{"formula": "gaseous FeI2(CO)2", "case": "name: dicarbonyldiiodoiron", "xc": "r2SCAN-D4//ωB97X-D3(BJ)", "remark": "not checked against measurements; a ground state's spin is unsure; this method's vertical and adiabatic electronic energies are in an impossible order, so at least one is poor", "first vertical ionization energy [eV]": 8.36, "IE_ad (rearranged cation structure) [eV]": 8.62}
{"formula": "alpha-quartz GeO2", "sg": "P3121, trigonal", "case": "Y–P defect pair (Y_Ge–P_Ge), charge 0, atom: O with 1 P at 1.49 Å and 1 Y at 2.20 Å, 1.5 Å from the defect", "xc": "r2SCAN ΔSCF", "remark": "such values missed their lab check", "ΔBE(O 1s) vs. defect-free bulk [eV]": 0.16, "O 1s BE shift due to initial-state effects, relative to the perfect lattice [eV]": -0.44, "final-state relaxation contribution to the O 1s BE shift from the perfect-lattice value [eV]": 0.60}
{"formula": "β-Si3N4(0001) with 6.0 NH2 and 6.0 NH per nm²", "case": "etch step (*N)SiF3 + PF3(g) → *N(PF2) + SiF4(g) (PF3 breaking the last Si-N back bond; once the site has reacted with 2 HF), 1.50 nm² cell", "xc": "rev-vdW-DF2//r2SCAN+rVV10", "remark": "not checked against measurements; a better way to the gas may need less", "desorption energy E_des of the volatile product [eV]": 0.17}
{"formula": "amorphous In-Ga oxide (In:Ga = 1:5)", "case": "Ga atom (bonded to 5 O; to 4 O without the defect; 3.07 Å from the defect) at interstitial H (charge +1; as a hydroxyl; nearest metals Ga at 2.4 Å, Ga at 2.5 Å, Ga at 2.6 Å, Ga at 2.8 Å and Ga at 3.1 Å)", "xc": "HSE06 on r2SCAN geometries", "remark": "such values missed their lab check; a learned potential made the glass; includes a lasting rearrangement of the glass", "⁷¹Ga C_Q [MHz]": -11.4}
{"formula": "amorphous indium gallium oxide with an atomic In:Ga ratio of 3:1", "case": "O atom (bonded to 3 In and 1 Ga; 3.16 Å from the defect) at an O vacancy with one H 3.2 Å away (charge -1; as H on metal; the missing O was bonded to 4 In; the metals nearest to the vacant site are In at 1.8 Å, In at 1.8 Å, In at 2.4 Å, In at 3.8 Å and In at 3.8 Å)", "xc": "HSE06 on r2SCAN geometries", "remark": "such values missed their lab check; a learned potential made the glass; metals trap two of the electrons, and in HSE06 such forms are almost never as stable as charge +1", "¹⁷O C_Q [MHz]": 2.39}
{"formula": "hydroxylated monoclinic ZrO2(-111), with 4.5 bridging OH per nm²", "case": "N atom (bonded to 3 C, and to Zr of the surface) of intact adsorbed NMe3, coverage 0.75 per nm²", "xc": "PBEsol ΔSCF on r2SCAN+rVV10 geometries", "remark": "not checked against measurements", "core-level N 1s binding-energy shift (relative to N bonded to 3 C in gaseous NMe3) [eV]": -0.30}
{"formula": "gaseous SiCl2(NMe2)", "case": "name: dichloro(dimethylamido)silicon", "xc": "G0W0@ωB97X-D3(BJ)//ωB97X-D3(BJ)", "remark": "not checked against measurements", "binding energy of the occupied level numbered 19 from the HOMO, degenerate sets counted once [eV]": 23.5, "binding energy of the occupied level numbered 20 from the HOMO, degenerate sets counted once [eV]": 25.0, "binding energy of the occupied level numbered 21 from the HOMO, degenerate sets counted once [eV]": 25.6, "binding energy of the occupied level numbered 22 from the HOMO, degenerate sets counted once [eV]": 28.5}
{"formula": "Pd on one N site 2.1 Å below the TiN(100) surface", "xc": "rev-vdW-DF2", "height of Pd relative to the top atomic plane of the clean surface [Å]": -1.52, "Pd displacement from the ideal lattice site [Å]": 0.62, "shortest d(Pd–Ti) [Å]": 2.25, "partial charge on Pd from Bader analysis [e]": -1.02, "max. host atom displacement [Å]": 0.90}
{"formula": "reaction Rh(PF3)* → Rh* + PF3* on Si-terminated MnP-type RhSi(011) (axes b < a < c) precovered with 15.2 Si per nm²", "case": "supercell area of 1.58 nm²", "xc": "r2SCAN+rVV10//rev-vdW-DF2", "remark": "the same calculation in rev-vdW-DF2 missed its lab check on clean surfaces' barriers; the surface itself rearranges; only an estimate, as no saddle converged; it binds differently on the clean surface", "coverage-induced shift of the transition-state energy from its clean-surface value, both relative to the gas phase [eV]": -1.18}
{"formula": "elementary step N2H4* → NH2NH* + H* on O-covered Ru(0001) with 5.9 preadsorbed O atoms per nm²", "case": "supercell area of 1.02 nm²", "xc": "rev-vdW-DF2", "remark": "not checked against measurements", "energy change of the surface reaction, each species adsorbed on its own [eV]": -0.23}
{"formula": "bare Cu(110)", "case": "ordered monolayer of the carboxylic acid C7H6O2 (R-COOH → RCOO* + ½ H2, R = phenyl)", "xc": "optB88-vdW on rev-vdW-DF2 geometries", "remark": "not checked against measurements; a thicker slab binds a little more weakly; a small difference, which magnifies errors", "differential reaction energy per molecule from 3.19 to 3.72 molecules/nm² (negative = favorable) [eV]": -2.1, "differential reaction energy per molecule from 3.72 to 4.46 molecules/nm² (negative = favorable) [eV]": -2.1}
{"formula": "interstitial oxygen near the interface of amorphous Al2O3 on (-201) β-Ga2O3", "case": "layer: amorphous Al2O3, distance from interface 1: 3.1 Å, bonded atoms: 2 Al + 1 O (charge +2), 3 Al (charge -2)", "xc": "r²SCAN", "remark": "one site in one model; a metastable level in HSE06; its depth differs with its charge; the same calculation in HSE06 missed its lab check", "(0/-1) CTL referenced to the VBM of β-Ga2O3 [eV]": 2.19, "(-1/-2) CTL referenced to the VBM of β-Ga2O3 [eV]": 1.82}
{"formula": "4H-SiC", "case": "vacancy–C defect pair (v_Si–C_Si), both defect sites at hexagonal (h) Si positions, net magnetization 1 μB in charge state +1 and 0 μB in charge state 0", "xc": "HSE06", "remark": "the same atoms are lower as another defect; may be a broken-symmetry spin state; the spin is unsure; the carrier changes its orbital on the way; such barriers missed their lab check, and real ones can be far lower", "classical thermal barrier for hole capture from the 1D configuration-coordinate model, starting charge state 0 [eV]": 0.00}
{"formula": "gaseous Ru(cod)", "case": "name: (1,5-cyclooctadiene)ruthenium", "xc": "binary-encounter-Bethe (BEB) theory on G0W0 levels//ωB97X-D3(BJ)", "remark": "not checked against measurements", "total electron-impact ionization cross section at 50 eV [Å²]": 30.9, "total electron-impact ionization cross section at 70 eV [Å²]": 31.9, "total electron-impact ionization cross section at 100 eV [Å²]": 30.5, "total electron-impact ionization cross section at 200 eV [Å²]": 23.8, "total electron-impact ionization cross section at 500 eV [Å²]": 13.8, "total electron-impact ionization cross section at 1000 eV [Å²]": 8.34}
{"formula": "zinc-blende GaP", "case": "O–N defect pair (O_P–N_P), defect charge of +1", "xc": "r²SCAN", "net Bader charge of one gallium atom located 1.7 Å from the centre of the defect [e]": 0.98, "2-atom average of the Ga net atomic charge (Bader) at 2.8 Å from the defect center [e]": 1.00, "2-atom average of the Ga net atomic charge (Bader) at 2.9 Å from the defect center [e]": 0.96, "net Bader charge of one phosphorus atom located 3.0 Å from the centre of the defect [e]": -0.81, "net Bader charge of one phosphorus atom located 3.1 Å from the centre of the defect [e]": -0.81, "net Bader charge of one phosphorus atom located 3.4 Å from the centre of the defect [e]": -0.79}
{"formula": "exchange reaction SiBr4(g) + SiH2Cl2(g) → SiHBr3(g) + SiHBrCl2(g)", "xc": "CCSD(T)//ωB97X-D3(BJ)", "remark": "not checked against measurements", "ΔH_r(T = 298 K) [kJ mol⁻¹]": -7.7}
{"formula": "F-43m AlSb containing 2.7×10²⁰ cm⁻³ of Mg_Al defects (1.56% of Al sites)", "case": "periodically repeated neutral impurities, r2SCAN+rVV10 lattice of the pure host", "xc": "r²SCAN", "remark": "not checked against measurements", "spin–orbit coupling (SOC) contribution to the depth of E_F below the valence band top for the pure host with rigid bands at the same hole density [eV]": 0.101}
{"formula": "otherwise Cl-covered Ge(001)-2×1", "case": "reaction Br* + H* → HBr(g) (recombinative desorption) at the two atoms of one dimer (Ge-Br and Ge-H), 2.56 nm² cell", "xc": "HSE06-D3(BJ)//r2SCAN+rVV10", "remark": "r2SCAN+rVV10 missed its lab check on barriers", "activation energy barrier (E_a) [eV]": 1.57, "reverse activation energy from the adsorbed products [eV]": 0.08, "max(E_j − E_i) over all states i and later states j of the reaction path, including the desorbed state [eV]": 2.16}
{"formula": "bilayer of BiTeI (Te-Bi-I from the bottom) in AbC BaC stacking", "case": "registry given bottom first, anions in caps", "xc": "r2SCAN+rVV10", "van der Waals gap (distance between facing atomic planes) [Å]": 3.310, "interlayer shear frequency ω_S in the rigid-layer model [1/cm]": 11.2, "ω_LBM (rigid layers) [1/cm]": 20.4}
{"formula": "Pr-doped monoclinic Hf0.5Zr0.5O2 (P21/c) with Pr on 6.25% of cation sites and charge-compensating vacancies on 1.56% of O sites", "case": "zero external stress, random alloy modelled by one Hf15Zr15Pr2O63 SQS", "xc": "r2SCAN+rVV10", "average QTAIM atomic charge of Pr [e]": 2.22, "average QTAIM atomic charge of Hf [e]": 2.72, "average QTAIM atomic charge of Zr [e]": 2.67, "average QTAIM atomic charge of O [e]": -1.35}
{"formula": "amorphous indium gallium zinc oxide with an atomic ratio of In:Ga:Zn = 1:1:2", "case": "O atom (bonded to 3 Zn; to 1 In and 3 Zn without the defect; 2.07 Å from the defect) at an O vacancy (charge +2; the missing O was bonded to 4 Zn; nearest metals Zn at 2.2 Å, Zn at 2.5 Å, Zn at 2.6 Å, Ga at 3.3 Å and Ga at 3.6 Å)", "xc": "r²SCAN", "remark": "such values missed their lab check; a learned potential made the glass; the sign means little, as η is near 1", "¹⁷O C_Q [MHz]": -4.22, "asymmetry parameter η of the electric field gradient tensor": 0.96}
{"formula": "germanium vacancy near the interface of HfO2/SiO2 on Si0.75Ge0.25(001) coherently strained to Si", "case": "IF 4, lower (001) Si0.75Ge0.25 face against SiO2, depth 4.5 Å in Si0.75Ge0.25, NN: 1 Ge, 3 Si", "xc": "HSE06", "remark": "one site in one model; this method missed its lab check", "a_iso (29Si, atom with the most spin, q = -1) [MHz]": -558.3}
{"formula": "the first intermediate in the aqueous cleavage of the Si-O bond of Si(OH)F2-OSi(OH)3 (a cluster model of SiO2) by F⁻ with NH4⁺", "case": "3 further explicit waters, etchant at 1 mol/L, its parts already together, associative path; at this point: adduct", "xc": "ωB97M-V/SMD//B3LYP-D4", "Si–O(leaving group) Wiberg bond index": 0.68, "IAO partial charge of the central Si [e]": 2.00, "leaving O atom charge (IAO) [e]": -1.03}
{"formula": "reactant complex (RC) for the ligand-exchange reaction HfHCl3 + BH3 → HfH2Cl2 + BH2Cl in the gas phase", "case": "S = 0", "xc": "r2SCAN-D4//ωB97X-D3(BJ)", "remark": "not checked against measurements", "relative enthalpy at 298 K (vs. separated reactants) [kJ mol⁻¹]": -225.6}
{"formula": "reaction NH* + O* → OH* + N* on Ni2Al3(10-11)", "xc": "non-spin-polarized r2SCAN+rVV10//rev-vdW-DF2 in VASP", "remark": "the same calculation in rev-vdW-DF2 missed its lab check; these minima needn't be the lowest", "activation barrier of the forward step, referenced to the local minimum just before the saddle point [eV]": 0.659, "reverse barrier from the local minimum just after the transition state [eV]": 1.718}
{"formula": "amorphous SiO2 surface with 4.1 OH groups per nm²", "case": "band of the antisymmetric Si-O stretch of O bonded to C and Si (mixed with the skeletal bend at Si bonded to C and three O; O-C stretch of CH3 bonded to O; one mode per cell) at the reacting site after the step O-H* + Si(nPr)(OMe)3 → O-Si(nPr)(OMe)2* + MeOH, 1.5 nm² surface cell", "xc": "rev-vdW-DF2", "remark": "one small patch, and a learned potential made the glass; the product may have lower forms", "average length of the stretching bonds [Å]": 1.651}
{"formula": "vapor-phase oxidative addition (OA) step Pt(PF3)3 + CH3CH2I → Pt(C2H5)I(PF3)3", "xc": "r2SCAN-D4//ωB97X-D3(BJ)", "remark": "the same calculation in ωB97M-V missed its lab check on activation energies; backside and radical paths weren't searched", "activation enthalpy at 298 K relative to the separated reactants on the singlet surface [kJ mol⁻¹]": 85.9}
{"formula": "CaF2", "sg": "Fm-3m, cubic", "case": "H at an interstitial site, total magnetic moment 0 μB for q = +1 and 1 μB for q = 0", "xc": "r²SCAN", "remark": "one charge is never the lowest (negative U); one vibration describes it poorly; from an extrapolated curve; such barriers missed their lab check, and real ones can be far lower", "classical barrier to electron trapping by the defect in charge state +1, from configuration-coordinate curves [eV]": 0.58, "Marcus electron-capture barrier, q = +1 [eV]": 0.34, "Marcus-theory energy barrier to hole capture, initial charge 0 [eV]": 0.03}
{"formula": "T-phase (P42/nmc) ZrO2 (101) film with 6 layers of metal ions and vacuum on both sides", "case": "indexed on a 3.6 × 3.6 × 5.2 Å cell, with 2 H2O taken up on each face, doped with 2 Al for Zr and 1 O vacancy per 45 Å² cell, dopants in the second cation layer", "xc": "r2SCAN+rVV10", "remark": "not checked against measurements; includes a lasting rearrangement of the host", "layer-resolved mean bond-vector change on doping, cation layer 1 from the dopant side [Å]": 0.93, "layer-resolved mean bond-vector change on doping, cation layer 2 from the dopant side [Å]": 0.62, "layer-resolved mean bond-vector change on doping, cation layer 3 from the dopant side [Å]": 0.15, "layer-resolved mean bond-vector change on doping, cation layer 4 from the dopant side [Å]": 0.03, "layer-resolved mean bond-vector change on doping, cation layer 5 from the dopant side [Å]": 0.02, "layer-resolved mean bond-vector change on doping, cation layer 6 from the dopant side [Å]": 0.03}
{"formula": "Co substituting for Al at the Σ5 (310)[001] symmetric tilt grain boundary in θ-CuAl2", "case": "solute coverage 2.2 atoms/nm²", "xc": "PBEsol + Landauer transport", "remark": "the same calculation in r2SCAN missed its lab check on pure metals' clean boundaries; may include another fault beside the boundary; may not be converged", "excess specific resistance relative to the clean boundary [fΩ m²]": 0.23, "resistance-area product [fΩ m²]": 0.677, "1 − T̄ (T̄ = mean electron transmission probability) [%]": 39.3, "Landauer–Büttiker conductance per unit area [×10¹⁵ S/m²]": 0.5801}
{"formula": "cubic Y2O3", "case": "vacancy–Si defect pair (v_O–Si_Y), charge -3, on the Y site with 6 O at 2.25 to 2.33 Å, atom: O with 1 Si at 1.77 Å and 3 Y at 2.23 to 2.35 Å, 1.8 Å from the defect", "xc": "HSE06 ΔSCF on r2SCAN geometries", "remark": "such values missed their lab check", "ΔBE(O 1s) vs. defect-free bulk [eV]": -0.28}
{"formula": "amorphous InGaZnO4 with a surface OH density of 6.9 nm⁻²", "case": "O atom (in C2H7O3Sn; bonded to H and Sn) of the adsorbed product of the step O-Sn(OMe)3* + H2O → O-Sn(OH)(OMe)2* + MeOH (earlier: Sn(OMe)4 monomer binds at O-H and loses OMe as MeOH), surface coverage 0.86 nm⁻²", "xc": "PBEsol ΔSCF on r2SCAN+rVV10 geometries", "remark": "not checked against measurements; one small patch, and a learned potential made the glass; the surface is metastable, as it has a lower form; the product may have lower forms", "O 1s core-level shift with respect to O bound to 2 H atoms in gaseous H2O [eV]": -3.18}